{"compound": "Au3Ba2 (10-11) surface", "space_group": "R-3m", "system": "12.2 Å slab", "method": "HSE06", "E_vac − EF [eV]": 1.94}
{"compound": "Sn2In7", "space_group": "P-31m", "system": "neutral indium monovacancy (V_In) (next to 6 In and 6 Sn), in the indium-rich limit, using a cell of 27 atoms", "method": "PET-OMAD-S (machine-learned potential)", "ΔEf [eV]": 0.43}
{"compound": "FeNi3 (100) surface", "space_group": "P4/nmm", "system": "4.9 Å slab", "method": "r²SCAN", "nearest-neighbor distance averaged over all atoms [Å]": 2.388, "vertical distance between the film's topmost and bottommost nuclei [Å]": 3.673, "separation of the closest pair of atoms [Å]": 2.378}
{"compound": "MnCo2Al3", "space_group": "P4/mmm", "system": "(110) surface, 6.0 Å film", "method": "r²SCAN", "remark": "doubtful", "E_vac − EF [eV]": 4.83}
{"compound": "V3B2", "space_group": "P4/mbm", "method": "PBEsol", "density of states N(E) averaged over approximately EF ± 0.4 eV [states/eV per atom]": 0.394}
{"compound": "ReZrS4", "system": "neutral rhenium on the zirconium site (Re_Zr) in a sheet, 36-atom cell, chemical potentials of the pure elements", "method": "HSE06", "remark": "doubtful: it includes the strain energy of another functional's geometry", "ΔEf [eV]": 2.29}
{"compound": "Ru2Al3", "space_group": "I4/mmm", "system": "V substituting for Ru, 1 in 10", "method": "PBEsol", "density of states N(E) averaged over approximately EF ± 0.4 eV [states/eV per atom]": 0.329, "spin polarisation of the electronic states near the Fermi level [%]": 6.61, "cell spin magnetic moment [μB]": 1.057, "highest spin moment of any atom [μB]": 0.847}
{"compound": "Sc10Sn3Sb3", "space_group": "P31m", "system": "In substituting for Sb, 1 in 9", "method": "r²SCAN", "substitutional energy [eV]": 1.20}
{"compound": "Al2Ga4P3Sb2As", "space_group": "R3", "method": "PBEsol", "E_form [eV/atom]": -0.28}
{"compound": "In4As3Sb", "space_group": "P1", "system": "Ge substituting for Sb, 1 in 4", "method": "r²SCAN", "unit-cell parameter a [Å]": 6.187, "lattice parameter b [Å]": 7.567, "c lattice constant [Å]": 11.61, "mean distance between the dopant and its 4 nearest neighbours [Å]": 2.619, "per-atom volume change ΔV/V0 [%]": -1.551}
{"compound": "kesterite SnZnCu2Se4", "space_group": "I-4", "system": "tellurium at the copper position (Te_Cu) (site 1 of 2), 1 out of 8", "method": "r2SCAN+D3(BJ)+SOC", "remark": "doubtful: it includes the strain energy of another functional's geometry", "substitutional energy [eV]": 2.41}
{"compound": "Ga3AlAs4", "space_group": "P21", "system": "neutral Ga-on-As antisite (site 4 of 4), 64-atom cell", "method": "r²SCAN", "average outward movement of the atoms coordinating the defect site [Å]": -0.061, "max. displacement of host atoms [Å]": 0.292}